crystal & case & theory & remark & desorption energy of the gaseous product [eV] \\
\hline
alpha-cristobalite SiO$_{2}$ (101) surface, single silanol coverage 4.9 /nm² & reaction O-H* + Hf(NEt2)4 → O-Hf(NEt2)3* + HNEt2 (first ligand exchange), 1.63 nm² cell & rev-vdW-DF2//r2SCAN+rVV10 & not checked against measurements; includes a rearrangement after desorption; other bonds change too & -0.52 \\
hydrogen-covered silicon (001) 2×1 surface & reaction H* + H* → H2(g) (recombinative desorption; both atoms leave one Si atom) with both atoms from the first of two neighbouring top atoms that aren't dimerised (SiH-H and SiH-H), 2.36 nm² cell & RPBE//r2SCAN+rVV10 & not checked against measurements; includes a rearrangement after desorption & -0.42 \\